DFT results

polar orthorhombic (Pca21) HfO2 with Zr on 25% of the cation sites, with the dopants filling adjacent cation planes in turn, normal to the polar phase's b axis, stress-free, Hf24Zr8O64 cell by DFT-LDA (remark: not checked against measurements) -> tr(ε∞)/3 5.25
tetragonal (P42/nmc) Hf0.5Zr0.5O2:Ba with Ba at a cation-site fraction of 9.38% and compensating V_O at an O-site fraction of 4.69%, stress-free, one quasi-random Zr15Hf14Ba3O61 cell by r2SCAN meta-GGA (remark: not checked against measurements; the tetragonal cell is distorted, and is tetragonal only on average) -> tr(ε∞)/3 4.75
tetragonal ZrO2:Si (P42/nmc, Si at 6.25% of cations), clamped to the polar phase's (001) plane at 0% biaxial strain, in its own lowest orientation, one quasi-random Zr30Si2O64 cell by r²SCAN+rVV10 (remark: not checked against measurements; the tetragonal cell is distorted, and is tetragonal only on average) -> tr(ε∞)/3 4.92
tetragonal (P42/nmc) ZrO2:Zn with Zn at a cation-site fraction of 3.12% and compensating V_O at an O-site fraction of 1.56%, clamped to the polar phase's (001) plane at -2% biaxial strain, in its own lowest orientation, one quasi-random Zr31ZnO63 cell by DFT (PBEsol) (remark: not checked against measurements) -> tr(ε∞)/3 5.53
ZrO2:Ca (9.38 cat%) in the monoclinic P21/c phase with compensating V_O on 4.69% of sites, stress-free, one quasi-random Zr29Ca3O61 cell by DFT (PBEsol) (remark: not checked against measurements) -> tr(ε∞)/3 5.05
Hf0.5Zr0.5O2:N in the monoclinic P21/c phase, N on 3.12% of the anion sublattice, compensating V_O on 1.56% of sites, stress-free, one quasi-random Hf16Zr16O61N2 cell by r2SCAN meta-GGA (remark: not checked against measurements) -> tr(ε∞)/3 4.77
monoclinic (P21/c) ZrO2 with Mg on 6.25% of the cation sites and compensating vacancies on 3.12% of the O sites, stress-free, one quasi-random Zr30Mg2O62 cell by r2SCAN meta-GGA (remark: not checked against measurements) -> tr(ε∞)/3 4.70
polar orthorhombic ZrO2 (space group Pca2_1) with 6.25% of the cations replaced by Y and 3.12% of the anions replaced by F, stress-free, one quasi-random Zr30Y2O62F2 cell by r2SCAN meta-GGA (remark: not checked against measurements) -> tr(ε∞)/3 4.91